DFT results

DFT (r2SCAN) run on Ru7Sn3 (C2/m) finished: average first-shell bond length around the Sn site = 2.878 Å
DFT (r2SCAN) run on ordered SnS₀.₂₅Se₀.₅Te₀.₂₅ (R3m) (remark: doubtful: the result may have an error that comes from the set-up or the analysis) finished: average first-shell bond length around the Sn site = 3.048 Å